Relaxed structures from a DFT study of P on Ga's site at the Ga core of the 30° Shockley partial in GaAs (F-43m)

They can include metastable forms and reference structures, such as a clean host or a free molecule. Learned potentials proposed many of the starting structures, and made any amorphous part.

The defect in the dipole's cell (As288Ga287P, charge +1, net moment 1 μB), relaxed in r2SCAN:
576
Lattice="21.4436 -19.6645 0.9696 20.3312 19.6645 -0.8532 0 0 16.0337" pbc="T T T"
As 12.494 9.411 -0.361
Ga 28.721 10.221 -0.283
As 17.192 6.135 -0.183
Ga 26.445 6.943 -0.199
As 19.486 9.397 -0.165
As 26.422 9.392 -0.206
Ga 14.829 10.218 -0.236
Ga 21.801 10.21 -0.157
As 14.856 12.68 -0.213
Ga 24.114 13.48 -0.152
As 21.905 2.852 -0.066
Ga 17.257 3.684 -0.116
Ga 24.205 3.676 -0.092
As 24.143 6.126 -0.147
Ga 19.511 6.944 -0.149
As 21.805 12.664 -0.126
Ga 17.189 13.487 -0.138
As 17.255 15.942 -0.058
As 24.139 15.933 -0.08
Ga 19.586 16.778 -0.028
As 12.969 -0.458 0.142
Ga 15.214 0.414 0.055
Ga 22.022 0.4 0.051
Ga 26.87 -2.857 0.242
Ga 12.988 -2.92 0.288
As 29.3 -6.925 0.403
As 31.661 -3.561 0.397
Ga 10.73 -6.308 0.47
Ga 31.627 -6.055 0.499
As 10.759 -3.899 0.476
As 8.393 -7.011 0.596
Ga 6.102 -2.901 0.718
Ga 34.029 -2.788 0.828
As 6.142 -0.427 0.857
Ga 3.905 0.444 0.961
As 41.231 -0.423 1.091
Ga 38.945 0.412 1.144
As 34.191 -0.332 1.176
As 4.222 2.887 1.199
Ga 6.583 3.689 1.264
As 6.637 6.147 1.368
Ga 34.507 3.674 1.5
As 34.502 6.133 1.534
Ga 8.982 6.932 1.557
Ga 11.328 10.255 1.617
As 11.427 2.809 1.683
As 13.687 6.133 1.722
Ga 29.899 6.993 1.678
As 29.891 9.43 1.696
As 9.584 -0.624 1.763
As 32.131 2.946 1.771
Ga 13.741 3.676 1.799
As 27.61 6.145 1.8
Ga 16.015 6.948 1.806
As 15.999 9.405 1.782
As 22.958 9.392 1.843
Ga 18.325 10.214 1.837
Ga 25.266 10.205 1.807
As 25.262 12.655 1.834
As 18.428 2.857 1.913
As 25.365 2.859 1.92
Ga 20.738 3.674 1.925
Ga 27.649 3.697 1.865
As 20.674 6.125 1.864
Ga 22.984 6.94 1.858
As 18.341 12.67 1.869
Ga 20.66 13.488 1.889
As 30.047 -0.315 2.045
Ga 25.51 0.409 2.018
As 20.713 15.944 1.969
Ga 23.028 16.776 1.953
As 16.277 -0.417 2.115
As 23.215 -0.421 2.054
Ga 11.766 0.395 2.075
Ga 18.573 0.409 2.072
As 18.738 -16.789 2.198
Ga 21.051 -15.954 2.168
As 21.112 -13.498 2.247
As 21.042 -3.689 2.193
Ga 16.409 -2.87 2.218
Ga 23.354 -2.873 2.197
Ga 16.485 -12.699 2.308
Ga 23.433 -12.677 2.259
As 16.493 -10.243 2.333
As 23.458 -10.218 2.289
Ga 18.805 -9.417 2.289
Ga 25.784 -9.401 2.333
As 18.786 -6.962 2.274
As 25.784 -6.937 2.31
Ga 21.099 -6.143 2.258
As 14.117 -3.708 2.307
As 28.085 -3.631 2.294
Ga 30.432 -2.803 2.35
Ga 14.157 -6.162 2.351
Ga 28.115 -6.109 2.381
Ga 9.558 -3.012 2.407
As 30.45 -10.255 2.485
Ga 11.876 -9.445 2.466
As 11.863 -7.003 2.495
As 32.794 -6.93 2.534
P 32.072 0.712 2.49
Ga 7.234 -6.203 2.615
Ga 35.135 -6.144 2.747
As 7.252 -3.759 2.667
Ga 7.496 0.414 2.744
As 35.189 -3.681 2.824
Ga 37.547 -2.89 2.921
As 2.836 -0.424 2.97
Ga 0.554 0.422 3.027
As 37.766 -0.433 3.118
Ga 35.482 0.376 3.178
As 7.797 2.828 3.257
As 35.631 2.849 3.469
Ga 10.17 3.587 3.608
As 10.163 6.074 3.594
Ga 33.381 6.981 3.559
As 12.494 9.409 3.649
As 31.043 6.273 3.691
Ga 12.492 6.933 3.7
Ga 28.734 10.221 3.722
As 14.925 2.854 3.847
Ga 31.015 3.87 3.765
As 17.187 6.127 3.827
Ga 26.451 6.957 3.811
As 19.488 9.395 3.843
As 26.428 9.404 3.801
Ga 14.825 10.224 3.773
As 14.846 12.689 3.796
As 21.908 2.854 3.94
As 28.787 2.891 3.879
Ga 17.249 3.673 3.897
Ga 24.204 3.677 3.92
As 24.15 6.128 3.861
Ga 19.508 6.941 3.861
Ga 21.805 10.212 3.851
As 21.817 12.668 3.881
Ga 17.18 13.491 3.873
Ga 24.13 13.489 3.855
As 24.184 15.947 3.925
Ga 22.056 0.404 4.049
As 17.235 15.947 3.959
Ga 19.565 16.776 3.984
As 19.764 -0.419 4.067
As 26.589 -0.425 4.078
Ga 15.056 0.41 4.089
Ga 28.839 0.43 4.057
As 22.188 -16.781 4.166
Ga 17.596 -15.961 4.222
Ga 24.517 -15.95 4.18
As 17.577 -3.693 4.218
As 24.532 -3.691 4.225
Ga 19.878 -2.87 4.188
As 12.733 -0.438 4.198
As 17.64 -13.506 4.296
As 24.586 -13.495 4.266
Ga 19.953 -12.681 4.259
Ga 26.918 -12.683 4.331
As 19.966 -10.226 4.29
Ga 15.35 -9.418 4.348
Ga 22.284 -9.409 4.288
As 15.328 -6.969 4.339
As 22.267 -6.955 4.272
Ga 17.631 -6.145 4.279
Ga 24.588 -6.145 4.298
Ga 12.942 -2.887 4.299
Ga 26.848 -2.868 4.265
As 13.049 -10.249 4.435
As 26.951 -10.22 4.352
As 29.298 -6.929 4.413
As 31.664 -3.591 4.421
Ga 29.284 -9.407 4.461
Ga 10.672 -6.145 4.486
Ga 31.63 -6.082 4.504
As 10.639 -3.666 4.499
As 8.385 -6.996 4.604
Ga 6.172 -2.903 4.72
Ga 34.034 -2.849 4.835
As 6.419 -0.439 4.814
Ga 4.094 0.417 4.932
Ga 32.181 0.7 4.988
As 41.144 -0.423 5.112
As 34.318 -0.411 5.197
Ga 38.854 0.416 5.176
As 4.251 2.874 5.197
Ga 6.599 3.678 5.258
As 6.647 6.14 5.364
Ga 34.528 3.769 5.485
As 34.536 6.202 5.546
Ga 8.987 6.931 5.558
Ga 11.328 10.254 5.626
As 11.385 2.785 5.714
As 32.226 3.023 5.671
As 13.676 6.115 5.735
Ga 29.891 7.012 5.729
As 29.888 9.444 5.72
Ga 13.722 3.651 5.816
As 27.603 6.156 5.815
Ga 16.007 6.938 5.814
As 15.996 9.397 5.786
Ga 18.323 10.21 5.842
Ga 25.265 10.201 5.818
As 25.257 12.649 5.848
As 18.434 2.857 5.919
As 25.35 2.86 5.938
Ga 20.742 3.673 5.934
Ga 27.628 3.71 5.87
As 20.677 6.124 5.872
Ga 22.986 6.939 5.865
As 22.957 9.389 5.852
As 18.343 12.667 5.871
Ga 20.663 13.488 5.891
Ga 23.036 16.782 5.945
As 30.19 -0.361 5.973
Ga 18.592 0.408 6.045
As 20.72 15.944 5.964
As 16.302 -0.422 6.062
As 23.178 -0.424 6.087
Ga 25.458 0.409 6.075
As 18.72 -16.788 6.214
Ga 21.037 -15.954 6.18
As 21.039 -3.688 6.208
Ga 16.411 -2.874 6.211
Ga 23.349 -2.873 6.211
As 21.101 -13.499 6.257
Ga 16.51 -12.662 6.316
Ga 23.422 -12.676 6.269
As 16.505 -10.215 6.346
As 23.45 -10.22 6.297
Ga 18.815 -9.403 6.301
Ga 25.777 -9.407 6.345
As 18.789 -6.952 6.288
As 25.774 -6.948 6.318
Ga 14.163 -6.164 6.345
Ga 21.1 -6.14 6.271
As 14.12 -3.712 6.284
As 28.069 -3.66 6.301
Ga 30.396 -2.807 6.339
Ga 11.628 0.384 6.272
Ga 11.877 -9.448 6.441
As 11.867 -7.008 6.435
Ga 28.102 -6.126 6.391
As 30.45 -10.256 6.491
As 32.791 -6.932 6.549
Ga 7.229 -6.216 6.634
Ga 9.526 -3.011 6.624
As 7.229 -3.776 6.713
Ga 35.13 -6.143 6.765
As 35.174 -3.679 6.86
Ga 37.527 -2.876 6.94
As 2.869 -0.415 6.905
Ga 7.356 0.434 6.943
Ga 0.578 0.422 6.976
As 37.675 -0.413 7.166
As 9.52 -0.617 7.253
Ga 35.377 0.455 7.286
As 7.76 2.854 7.285
As 35.598 2.906 7.478
Ga 10.149 3.605 7.631
As 10.154 6.085 7.605
Ga 33.372 7 7.573
Ga 31.061 3.744 7.723
As 31.067 6.19 7.692
Ga 12.488 6.935 7.709
As 12.494 9.409 7.657
Ga 28.721 10.225 7.738
As 17.193 6.134 7.834
Ga 26.444 6.949 7.829
As 26.422 9.396 7.815
Ga 14.828 10.218 7.778
As 14.855 12.68 7.799
As 14.946 2.853 7.854
As 28.795 2.895 7.86
Ga 17.258 3.683 7.902
Ga 24.2 3.677 7.938
As 24.143 6.127 7.875
Ga 19.512 6.944 7.868
As 19.487 9.396 7.851
Ga 21.803 10.21 7.86
As 21.806 12.663 7.89
Ga 17.188 13.49 7.874
Ga 24.116 13.479 7.865
As 24.14 15.933 7.935
Ga 28.97 0.456 7.957
As 21.902 2.852 7.955
As 17.253 15.947 7.953
Ga 19.584 16.78 7.984
As 19.719 -0.417 8.089
As 26.683 -0.411 8.052
Ga 15.216 0.414 8.073
Ga 22.016 0.401 8.076
As 22.195 -16.783 8.164
Ga 17.583 -15.955 8.237
Ga 24.524 -15.954 8.177
As 17.561 -3.686 8.23
As 24.537 -3.685 8.233
Ga 19.865 -2.867 8.198
As 12.972 -0.458 8.16
As 17.639 -13.499 8.307
As 24.588 -13.499 8.265
Ga 19.952 -12.68 8.271
Ga 26.922 -12.695 8.333
As 19.969 -10.225 8.3
Ga 22.286 -9.408 8.299
As 22.271 -6.954 8.281
Ga 17.621 -6.139 8.29
Ga 24.591 -6.141 8.306
Ga 12.99 -2.919 8.305
Ga 26.854 -2.86 8.267
As 13.029 -10.219 8.448
As 26.951 -10.23 8.358
Ga 15.34 -9.41 8.36
As 15.314 -6.959 8.352
As 29.293 -6.937 8.422
As 31.642 -3.587 8.422
Ga 29.283 -9.413 8.469
Ga 10.733 -6.308 8.487
Ga 31.621 -6.072 8.515
As 10.761 -3.899 8.492
As 8.394 -7.008 8.615
Ga 6.104 -2.903 8.734
Ga 34.003 -2.806 8.863
As 6.145 -0.428 8.87
Ga 3.909 0.444 8.971
As 41.214 -0.42 9.094
Ga 38.921 0.415 9.145
As 4.223 2.886 9.214
As 34.156 -0.362 9.261
Ga 6.583 3.688 9.281
As 6.637 6.146 9.385
Ga 34.489 3.755 9.523
As 34.528 6.193 9.553
Ga 8.981 6.93 9.574
Ga 11.327 10.255 9.635
As 11.427 2.809 9.7
As 32.192 2.994 9.712
As 13.687 6.133 9.739
Ga 29.902 7 9.707
As 29.892 9.436 9.719
As 9.584 -0.625 9.78
Ga 13.741 3.676 9.816
As 27.616 6.141 9.819
Ga 16.014 6.948 9.822
As 15.999 9.405 9.797
Ga 25.266 10.208 9.827
As 18.428 2.857 9.932
As 25.373 2.858 9.941
Ga 20.736 3.674 9.946
Ga 27.665 3.688 9.889
As 20.675 6.126 9.883
Ga 22.985 6.941 9.878
As 22.958 9.393 9.862
Ga 18.325 10.215 9.851
As 18.341 12.671 9.881
As 25.262 12.657 9.852
Ga 20.661 13.489 9.903
As 30.041 -0.407 9.989
Ga 25.51 0.407 10.047
As 20.713 15.945 9.98
Ga 23.029 16.776 9.966
As 16.279 -0.416 10.135
As 23.215 -0.42 10.077
Ga 11.767 0.395 10.092
Ga 18.576 0.409 10.095
As 18.73 -16.788 10.214
Ga 21.044 -15.956 10.183
As 21.042 -3.685 10.211
Ga 16.411 -2.868 10.236
Ga 23.353 -2.871 10.216
As 21.107 -13.502 10.263
Ga 16.502 -12.665 10.326
Ga 23.428 -12.684 10.275
As 23.45 -10.227 10.306
Ga 18.813 -9.404 10.307
As 18.79 -6.952 10.291
As 25.767 -6.957 10.326
Ga 21.102 -6.138 10.276
As 14.119 -3.705 10.325
As 28.05 -3.68 10.309
Ga 30.369 -2.825 10.348
As 16.504 -10.218 10.35
Ga 25.774 -9.415 10.351
Ga 14.158 -6.159 10.369
Ga 28.091 -6.138 10.399
Ga 9.559 -3.013 10.424
Ga 32.174 0.648 10.388
As 30.449 -10.257 10.502
Ga 11.878 -9.441 10.487
As 11.864 -7 10.513
As 32.793 -6.932 10.553
Ga 7.236 -6.205 10.636
As 7.253 -3.76 10.686
Ga 35.137 -6.151 10.763
As 35.195 -3.694 10.84
Ga 7.495 0.414 10.76
Ga 37.552 -2.889 10.937
As 2.841 -0.424 10.977
Ga 0.56 0.423 11.026
As 37.796 -0.435 11.136
Ga 35.516 0.37 11.22
As 7.797 2.828 11.274
As 35.621 2.856 11.469
Ga 10.17 3.588 11.626
As 10.163 6.074 11.612
Ga 33.381 6.99 11.58
Ga 31.08 3.846 11.726
As 31.053 6.258 11.709
Ga 12.491 6.934 11.718
As 12.493 9.411 11.667
Ga 28.738 10.214 11.748
As 17.186 6.128 11.844
Ga 26.457 6.956 11.826
As 26.429 9.404 11.82
Ga 14.826 10.221 11.789
As 14.849 12.684 11.812
As 14.924 2.854 11.864
As 28.838 2.865 11.873
Ga 17.248 3.674 11.915
Ga 24.209 3.675 11.936
As 24.155 6.127 11.879
Ga 19.506 6.942 11.878
As 19.487 9.397 11.859
Ga 21.803 10.214 11.868
As 21.815 12.67 11.897
Ga 17.183 13.487 11.887
Ga 24.129 13.491 11.873
As 24.181 15.949 11.942
Ga 28.912 0.387 12.013
As 21.912 2.855 11.959
As 17.243 15.941 11.97
Ga 19.57 16.775 11.997
As 19.772 -0.417 12.09
As 26.632 -0.422 12.089
Ga 15.055 0.41 12.107
Ga 22.066 0.405 12.075
As 22.187 -16.781 12.179
Ga 17.583 -15.96 12.238
Ga 24.516 -15.951 12.194
As 17.58 -3.69 12.237
As 24.531 -3.691 12.243
Ga 19.881 -2.868 12.207
As 12.732 -0.438 12.216
As 17.642 -13.503 12.311
As 24.585 -13.496 12.283
Ga 19.953 -12.681 12.277
Ga 26.917 -12.684 12.348
As 19.967 -10.225 12.307
Ga 22.284 -9.41 12.306
As 22.267 -6.955 12.29
Ga 17.634 -6.142 12.298
Ga 24.586 -6.145 12.315
Ga 12.942 -2.887 12.317
Ga 26.847 -2.867 12.278
As 26.951 -10.222 12.369
Ga 15.352 -9.412 12.368
As 15.33 -6.965 12.358
As 29.299 -6.932 12.428
As 31.662 -3.579 12.421
As 13.052 -10.242 12.457
Ga 29.285 -9.407 12.478
Ga 10.673 -6.146 12.506
Ga 31.629 -6.065 12.518
As 10.639 -3.667 12.517
As 8.387 -7.001 12.626
Ga 6.171 -2.902 12.737
Ga 34.051 -2.849 12.849
As 6.416 -0.438 12.831
Ga 4.09 0.418 12.947
Ga 32.277 0.636 12.872
As 41.181 -0.426 13.12
As 34.407 -0.439 13.248
Ga 38.906 0.418 13.175
As 4.25 2.875 13.213
Ga 6.598 3.679 13.275
As 6.647 6.141 13.382
Ga 34.523 3.751 13.5
As 34.539 6.189 13.56
Ga 8.987 6.933 13.576
Ga 11.327 10.263 13.644
As 11.384 2.786 13.731
As 32.242 2.956 13.664
Ga 29.908 6.981 13.748
As 29.895 9.422 13.745
Ga 13.721 3.652 13.834
Ga 27.652 3.697 13.843
As 13.675 6.116 13.752
As 27.611 6.146 13.826
Ga 16.006 6.939 13.831
As 15.995 9.398 13.805
Ga 25.264 10.201 13.834
As 18.434 2.858 13.936
As 25.368 2.857 13.948
Ga 20.742 3.674 13.949
As 20.676 6.125 13.888
Ga 22.986 6.939 13.879
As 22.956 9.39 13.868
Ga 18.322 10.21 13.86
As 25.256 12.649 13.865
As 18.342 12.666 13.888
Ga 20.662 13.489 13.909
As 30.262 -0.351 13.975
As 20.718 15.945 13.982
Ga 23.035 16.783 13.963
As 16.302 -0.422 14.08
As 23.21 -0.42 14.109
Ga 18.591 0.408 14.063
Ga 25.503 0.406 14.085
As 18.723 -16.785 14.224
Ga 21.038 -15.952 14.195
As 21.044 -3.685 14.227
Ga 16.411 -2.875 14.229
Ga 23.355 -2.871 14.228
As 21.104 -13.498 14.274
Ga 16.509 -12.666 14.331
Ga 23.424 -12.674 14.286
As 23.452 -10.218 14.314
Ga 18.815 -9.404 14.318
As 18.79 -6.952 14.306
As 25.777 -6.945 14.334
Ga 21.102 -6.138 14.289
As 14.12 -3.713 14.303
As 28.079 -3.658 14.31
Ga 30.403 -2.787 14.343
Ga 11.625 0.384 14.289
As 16.506 -10.218 14.364
Ga 25.778 -9.405 14.361
Ga 14.162 -6.166 14.364
Ga 28.105 -6.121 14.403
As 30.451 -10.253 14.509
Ga 11.878 -9.452 14.462
As 11.866 -7.011 14.456
As 32.791 -6.922 14.565
Ga 9.524 -3.011 14.641
Ga 7.228 -6.215 14.651
As 7.226 -3.775 14.73
Ga 35.136 -6.147 14.783
As 35.189 -3.688 14.871
As 2.874 -0.415 14.925
Ga 37.544 -2.885 14.954
Ga 0.586 0.424 14.997
Ga 7.351 0.435 14.961
As 37.78 -0.43 15.172
As 9.517 -0.617 15.271
Ga 35.5 0.406 15.277
As 7.759 2.855 15.302
As 35.617 2.869 15.476
Ga 10.148 3.605 15.648
As 10.154 6.085 15.622
Ga 33.376 6.98 15.584
Ga 31.068 3.676 15.686
As 31.083 6.138 15.726
Ga 12.487 6.936 15.725
Ga 29.027 0.482 15.919
As 14.946 2.853 15.87
As 28.786 2.905 15.868
As 19.723 -0.417 16.103
As 26.737 -0.406 16.083
As 22.196 -16.781 16.18
Ga 24.525 -15.952 16.194
As 17.561 -3.689 16.247
Ga 19.865 -2.868 16.215
Ga 17.588 -15.959 16.254
As 17.641 -13.505 16.322
As 24.59 -13.496 16.282
Ga 19.954 -12.68 16.289
As 19.971 -10.225 16.317
Ga 22.288 -9.406 16.317
As 22.277 -6.95 16.298
Ga 17.619 -6.143 16.308
Ga 24.598 -6.135 16.323
As 24.549 -3.679 16.251
Ga 26.924 -12.691 16.35
As 26.955 -10.225 16.375
Ga 15.338 -9.419 16.377
As 15.312 -6.967 16.37
As 13.029 -10.235 16.467
Ga 29.286 -9.405 16.487
